- Ca₄Pd₂Cu in #8: r²SCAN average volume of calcium atoms by Bader partitioning 17.4 Å³, average volume of palladium atoms by Bader partitioning 39.1 Å³, average volume of copper atoms by Bader partitioning 37.4 Å³
- Ba₃Ho₂WO₉ in #164: r²SCAN average volume of barium atoms by Bader partitioning 23.5 Å³, average volume of holmium atoms by Bader partitioning 12.5 Å³, average volume of tungsten atoms by Bader partitioning 8.5 Å³, average volume of oxygen atoms by Bader partitioning 14.1 Å³
- Cd(SH)Cl in #31: r²SCAN average volume of cadmium atoms by Bader partitioning 16.8 Å³, average volume of hydrogen atoms by Bader partitioning 5.9 Å³, average volume of sulfur atoms by Bader partitioning 26.6 Å³, average volume of chlorine atoms by Bader partitioning 29.4 Å³
- La2MgAg4Sn3 in P-4m2: r²SCAN average volume of lanthanum atoms by Bader partitioning 25.0 Å³, average volume of magnesium atoms by Bader partitioning 7.8 Å³, average volume of silver atoms by Bader partitioning 25.4 Å³, average volume of tin atoms by Bader partitioning 27.6 Å³
- NbNi₉Ge₂ in #123: r²SCAN average volume of niobium atoms by Bader partitioning 11.9 Å³, average volume of nickel atoms by Bader partitioning 11.0 Å³, average volume of germanium atoms by Bader partitioning 12.7 Å³
- MoNi₁₄Pt in #38: r²SCAN average volume of molybdenum atoms by Bader partitioning 12.4 Å³, average volume of nickel atoms by Bader partitioning 10.8 Å³, average volume of platinum atoms by Bader partitioning 16.2 Å³
- ZrIr₅P in #123: r²SCAN average volume of zirconium atoms by Bader partitioning 10.8 Å³, average volume of iridium atoms by Bader partitioning 16.7 Å³, average volume of phosphorus atoms by Bader partitioning 10.6 Å³
- UMn₂Si₂ in #139: r²SCAN average volume of uranium atoms by Bader partitioning 20.8 Å³, average volume of manganese atoms by Bader partitioning 13.1 Å³, average volume of silicon atoms by Bader partitioning 18.1 Å³
- Sc2Hf3TiN6 in C2/m: r²SCAN average volume of scandium atoms by Bader partitioning 8.7 Å³, average volume of hafnium atoms by Bader partitioning 10.7 Å³, average volume of titanium atoms by Bader partitioning 8.9 Å³, average volume of nitrogen atoms by Bader partitioning 12.7 Å³
- K₃AgMn₂Br₈ in #164: r2SCAN+U+rVV10 average volume of potassium atoms by Bader partitioning 24.7 Å³, average volume of silver atoms by Bader partitioning 19.2 Å³, average volume of manganese atoms by Bader partitioning 14.8 Å³, average volume of bromine atoms by Bader partitioning 42.6 Å³
- Y₂HfCo in #62: r²SCAN average volume of yttrium atoms by Bader partitioning 18.7 Å³, average volume of hafnium atoms by Bader partitioning 29.3 Å³, average volume of cobalt atoms by Bader partitioning 27.7 Å³
- K₂LiLuBi₂ in #72: r2SCAN+rVV10 average volume of potassium atoms by Bader partitioning 25.4 Å³, average volume of lithium atoms by Bader partitioning 4.5 Å³, average volume of lutetium atoms by Bader partitioning 19.8 Å³, average volume of bismuth atoms by Bader partitioning 67.0 Å³
- Li₄Mn₃Ti₃Sn₂O₁₆ in #8: r2SCAN+U average volume of lithium atoms by Bader partitioning 3.1 Å³, average volume of manganese atoms by Bader partitioning 8.6 Å³, average volume of titanium atoms by Bader partitioning 6.8 Å³, average volume of tin atoms by Bader partitioning 10.3 Å³, average volume of oxygen atoms by Bader partitioning 13.9 Å³
- MgTi11O20 in Pm: r2SCAN+U average volume of magnesium atoms by Bader partitioning 4.7 Å³, average volume of titanium atoms by Bader partitioning 7.8 Å³, average volume of oxygen atoms by Bader partitioning 14.3 Å³
- NaAuSnTe₂ in #13: r2SCAN+rVV10 average volume of sodium atoms by Bader partitioning 10.5 Å³, average volume of gold atoms by Bader partitioning 27.9 Å³, average volume of tin atoms by Bader partitioning 25.0 Å³, average volume of tellurium atoms by Bader partitioning 43.8 Å³
- Ca₂ScPt₄Ga₃ in #115: r²SCAN average volume of calcium atoms by Bader partitioning 13.7 Å³, average volume of scandium atoms by Bader partitioning 11.0 Å³, average volume of platinum atoms by Bader partitioning 26.7 Å³, average volume of gallium atoms by Bader partitioning 15.7 Å³